First-principles data

Formula & Space group & Case & Method & d$_{NN}$(W–Ga) at q = +3 [Å] & d$_{NN}$(W–Ga) at q = +2 [Å] & d$_{NN}$(W–Ga) at q = +1 [Å] & d$_{NN}$(W–Ga) at q = 0 [Å] \\
\hline
AlGa$_{3}$P$_{4}$ & P-43m & tungsten interstitial defect (W$_{\mathrm{i}}$), an ordered alloy & r2SCAN & 2.60 & 2.53 & 2.54 & 2.51 \\